Simulation summary

* gas-phase fragmentation of the rearranged CClBrI2⁺ cation to I⁺ and neutral CClBrI: ωB97M-V//ωB97X-D3(BJ) (remark: not checked against measurements) energy of dissociation at 0 K 2.70 eV
* loss of Br⁺ from gas-phase InHBr2⁺ leaving neutral InHBr: ωB97M-V//ωB97X-D3(BJ) (remark: not checked against measurements) energy of dissociation at 0 K 5.22 eV
* gas-phase dissociation RuCp(SiH3)(CO)⁻ (rearranged) → Ru(SiH3)(CO)⁻ + Cp: ωB97M-V//ωB97X-D3(BJ) (remark: not checked against measurements; a ground state's spin is unsure) energy of dissociation at 0 K 4.41 eV
* gas-phase dissociation TiCpH2⁺ (rearranged) → TiCpH⁺ + H: ωB97M-V//ωB97X-D3(BJ) (remark: not checked against measurements) energy of dissociation at 0 K 2.68 eV
* the gas-phase dissociation RuF2(CO)⁻ → RuF(CO) + F⁻: ωB97M-V//ωB97X-D3(BJ) (remark: not checked against measurements) energy of dissociation at 0 K 3.64 eV
* gas-phase dissociation SiMe2I2⁺ (rearranged) → SiMe2I + I⁺: ωB97M-V//ωB97X-D3(BJ) (remark: not checked against measurements) energy of dissociation at 0 K 4.80 eV
* gas-phase dissociation SeMeCl⁻ → SeMe⁻ + Cl: ωB97M-V//ωB97X-D3(BJ) (remark: not checked against measurements) energy of dissociation at 0 K 2.39 eV
* gas-phase reaction SnF2I⁻ → SnFI + F⁻: ωB97M-V//ωB97X-D3(BJ) (remark: not checked against measurements) energy of dissociation at 0 K 3.66 eV
* gas-phase dissociation ZrCpF2⁻ → ZrCpF⁻ + F: ωB97M-V//ωB97X-D3(BJ) (remark: not checked against measurements; a ground state's spin is unsure) energy of dissociation at 0 K 6.71 eV
* gas-phase dissociation dmamp⁻ → CH2NMe2⁻ + Me2CO, parent molecule: 1-dimethylamino-2-methyl-2-propoxyl radical: ωB97M-V//ωB97X-D3(BJ) (remark: not checked against measurements) energy of dissociation at 0 K 1.97 eV
* the gas-phase dissociation tBu-amd⁻ → (CH3)2CNC(CH3)NC(CH3)3⁻ + CH3, parent molecule: the neutral radical of the N,N'-di-tert-butylacetamidinato ligand: ωB97M-V//ωB97X-D3(BJ) (remark: not checked against measurements) energy of dissociation at 0 K 2.97 eV
* gas-phase dissociation MoCpMe2⁻ → MoCpMe⁻ + CH3: ωB97M-V//ωB97X-D3(BJ) (remark: not checked against measurements; a ground state's spin is unsure) energy of dissociation at 0 K 2.71 eV
* gas-phase dissociation SiMe(NH2)2⁺ → Si(NH2)2 + CH3⁺: ωB97M-V//ωB97X-D3(BJ) (remark: not checked against measurements) energy of dissociation at 0 K 5.97 eV
* loss of H⁺ from gas-phase GeH2I⁺ leaving neutral GeHI: ωB97M-V//ωB97X-D3(BJ) (remark: not checked against measurements) energy of dissociation at 0 K 7.66 eV
* gas-phase dissociation GaF3(NHMe2)⁺ (in loosely held pieces) → GaF3 + HNMe2⁺: ωB97M-V//ωB97X-D3(BJ) (remark: not checked against measurements) energy of dissociation at 0 K 0.45 eV
* the gas-phase dissociation SiMe(NEt2)⁺ → SiMe⁺ + NEt2: ωB97M-V//ωB97X-D3(BJ) (remark: not checked against measurements) energy of dissociation at 0 K 3.36 eV